When a neutral N monovacancy (site 3 of 3) in Hf₃CN₂ (space group P4/mmm) (cell size N_atoms = 48) is calculated with DFT-PBEsol, the density of states within about 0.4 eV of the Fermi level is 0.241 states/eV per atom.
We ran TASK on a (110) surface slab of BaPdS₂ (approximately 11 Å thick) and found that its electron affinity is 2.5 eV.
When Ni₆InPdSn₃Sb (space group Pmm2) is calculated with PET-OMat-S (machine-learned potential), the volume is 17 Å³ per atom.
We ran DFT-r2SCAN on MgAg₂SiTe₃S (space group Cm) and found that its transverse speed of sound in a polycrystal is 1.739 km/s and its elastic Debye temperature is 190.6 K.
When a neutral O vacancy (next to 1 Nb and 2 Zr) in ZrNbNO3 (space group P21) (24-atom cell, from the pure elements) is calculated with r²SCAN+D3(BJ) (remark: doubtful: it includes the strain energy of another functional's geometry), the defect formation energy is 5.8 eV.
We ran DFT-PBEsol on LiH₃Si₂O₆ (space group Fdd2) and found that its mean electron mass is 0.51 electron masses.
When a neutral Cu-on-V antisite in V2CuAl (space group P4/mmm) (32-atom cell) is calculated with HSEsol, the density of states within about 0.4 eV of the Fermi level is 0.541 states/eV per atom.
We ran DFT-r2SCAN on CoPd₅As (space group P4/mmm) and found that its density of states within about 0.4 eV of the Fermi level is 0.419 states/eV per atom and its largest spin moment on one atom is 2.481 μB.
When a Zn substitutional on Ga (site 2 of 4) in La₂FeGa₁₀ (space group Fmmm) (1/20 substitution) is calculated with BEEF-vdW (remark: not the ground state), the density of states within about 0.4 eV of the Fermi level is 0.440 states/eV per atom, the spin polarisation near the Fermi level is -35.90 %, the net spin moment of the cell is 2.44 μB and the largest spin moment on one atom is 1.333 μB.
When a Ge substitutional on Pb (site 1 of 3) in MgPb₃Sn₂S₆ (space group P3m1) (1/9 substitution) is calculated with r²SCAN+SOC, the substitution energy is 0.7 eV.
We ran DFT-r2SCAN on neutral In on the Au site (4-fold site) in Ca₂Au₃InAl₄ (space group P-4m2) (30-site supercell, all Δμ = 0 relative to the elemental phases) and found that its defect formation energy is 0.7 eV.
When RuIrO₄ (110) (space group I4₁md) (slab thickness = 4.5 Å) is calculated with DFT-PBEsol, the calculated band gap is 0.0 eV.
When Sc₄SiTe₃ (100) (space group I4/mmm) (slab thickness = 8.5 Å) is calculated with DFT-r2SCAN, the mean distance to the nearest neighbour is 2.748 Å, the distance between the film's outermost nuclei is 6.230 Å and the shortest distance between two atoms is 2.555 Å.
When Mn16SiGe (space group C2/m) is calculated with DFT-r2SCAN, the density is 8.449 g/cm³, the mean distance to the nearest neighbour is 2.365 Å, the lattice constant a is 8.203 Å, the lattice constant b is 7.422 Å, the lattice constant c is 6.992 Å and the β of the conventional cell is 115.2 °.
We ran DFT-HSE06 on Y substituting for Zr in K2Li2ZrTe4 (space group C2) (1 in 4) and found that its calculated widest gap near the Fermi level is 2.079 eV and its calculated gap between filled and empty levels is 0.000 eV.
When a neutral Te monovacancy (site 3 of 4) in SnGe₅Te₆ (space group Pm) (24-site supercell, all Δμ = 0 relative to the elemental phases) is calculated with DFT-HSE06 (remark: doubtful: it includes the strain energy of another functional's geometry), the defect formation energy is 2.0 eV.
We ran DFT-HSE06 on a neutral F vacancy in CsAgPbF6 (space group P312) (27-atom cell, from the pure elements) and found that its defect formation energy is 3.0 eV.
We ran DFT-r2SCAN on a neutral Pd interstitial in Pd₂O₃ (dipalladium trioxide) (space group Cmmm) (cell size N_atoms = 30) and found that its largest shift of a host atom is 1.229 Å.
When Sc₅Co (110) (space group C2/m) (slab thickness = 12.4 Å) is calculated with DFT-r2SCAN, the surface energy is 1.5 J/m².
We ran MS-B86bl on a Hf substitutional on Nb (site 2 of 4) in VNb₄O₁₂ (space group P1) (1/8 substitution) (remark: doubtful: it includes the strain energy of another functional's geometry) and found that its substitution energy is -1.7 eV.
We ran DFT-r2SCAN on a S substitutional on Sb in indium monoantimonide-I (1/16 substitution) and found that its lattice constant a is 6.542 Å, its mean distance from the doped site to its 4 nearest neighbours is 2.717 Å and its change in volume per atom is -0.592 %.
When AlGe₉Si₂ (space group P-1) (distant dopant pair) is calculated with DFT-r2SCAN (remark: doubtful), the interaction energy of the pair (negative for attraction) is 0.076 eV.
When Ba6Ga5O (space group R-3c) is calculated with SOGGA11 (remark: doubtful: the average over energy may be far from the value at the Fermi level itself, and can even change the other way), the density of states within about 0.4 eV of the Fermi level is 0.466 states/eV per atom.
We ran DFT-PBEsol on a Zn substitutional on Cu in CoAg₂Cu (space group Cm) (1/9 substitution) and found that its density of states within about 0.4 eV of the Fermi level is 0.724 states/eV per atom, its spin polarisation near the Fermi level is -58.35 %, its net spin moment of the cell is 14.54 μB and its largest spin moment on one atom is 1.736 μB.
We ran DFT-PBEsol on B substituting for Ge in Zn2GeO4 (space group I41/amd) (1 in 4) and found that its substitution energy is 1.4 eV.
We ran PET-OMat-S (machine-learned potential) on TaW3Mo4 (space group P2/m) and found that its energy of formation is -0.1 eV per atom.
We ran DFT-HSE06 on Zr₄NiS₈ (space group C2/m) and found that its calculated band gap is 0.0 eV.
We ran rVV10 on an Ir substitutional on Nb in monoclinic aluminum orthoniobate (space group C2/m) (16.7% Ir doping) and found that its net spin moment of the cell is 2.004 μB and its largest spin moment on one atom is 1.027 μB.
We ran r²SCAN+D3(BJ)+SOC on V₆Mo₅Ir (space group Immm) and found that its density of states within about 0.4 eV of the Fermi level is 0.560 states/eV per atom.
When a Zn substitutional on Pd (next to 2 Ga, 2 In and 7 Pd) in Pd₈InGa₂ (space group Immm) (1/24 substitution) is calculated with MACE-MPA-0 (machine-learned potential), the substitution energy is -0.4 eV.
We ran DFT-PBEsol on Al₃Ga₃As₂Sb₄ (space group C222) and found that its energy of formation is 0.0 eV per atom.
When Be2SeTe (space group I-42d) is calculated with DFT-HSE06, the calculated band gap is 2.9 eV.